{"compound": "tin germanide (SnGe11)", "space_group": "P-4m2, No. 115", "system": "B on the Ge site (B(Ge)) (site 1 of 6), substituted fraction x = 1/44", "method": "HSE", "calculated widest gap near the Fermi level [eV]": 0.420, "calculated gap between filled and empty levels [eV]": 0.000}
{"compound": "double perovskite BiLuBa2O6", "system": "neutral missing O atom (V(O)), 30 atoms/cell", "method": "GAM", "calculated widest gap near the Fermi level [eV]": 1.393, "calculated gap between filled and empty levels [eV]": 1.393}
{"compound": "molybdenum oxytrichloride", "space_group": "C2, No. 5", "system": "N on the O site (N(O)), substituted fraction x = 1/6", "method": "rVV10", "calculated widest gap near the Fermi level [eV]": 1.170, "calculated gap between filled and empty levels [eV]": 0.190}
{"compound": "InSbSe", "space_group": "Cm, No. 8", "method": "r2SCANh", "calculated widest gap near the Fermi level [eV]": 1.642, "calculated gap between filled and empty levels [eV]": 1.642}
{"compound": "reidite (zirconium silicate)", "system": "Ag on the Si site (Ag(Si)), substituted fraction x = 1/4", "method": "B1WC", "calculated widest gap near the Fermi level [eV]": 3.276, "calculated gap between filled and empty levels [eV]": 1.472, "net spin moment of the cell [μB]": 1, "largest spin moment on one atom [μB]": 0.277, "experimental value": "undoped ZrSiO4 (body-centred tetragonal, I41/amd): band gap 6.5 eV (approximate)"}
{"compound": "strontium orthogermanate", "space_group": "P2_1/c, No. 14", "system": "Si on the Ge site (Si(Ge)), substituted fraction x = 1/4", "method": "HSE", "calculated widest gap near the Fermi level [eV]": 5.599, "calculated gap between filled and empty levels [eV]": 5.599}
{"compound": "yttrium zinc nitride (YZn3N3)", "space_group": "P6_3/mmc, No. 194", "system": "As on the N site (As(N)) (6-fold site), substituted fraction x = 1/18", "method": "DD-RSH-CAM", "calculated widest gap near the Fermi level [eV]": 1.865, "calculated gap between filled and empty levels [eV]": 1.865}
{"compound": "cadmium mercury selenide (Cd2HgSe3)", "space_group": "R3, No. 146", "system": "Zn on the Cd site (Zn(Cd)) (site 2 of 2), substituted fraction x = 1/8", "method": "HSE", "calculated widest gap near the Fermi level [eV]": 0.915, "calculated gap between filled and empty levels [eV]": 0.915}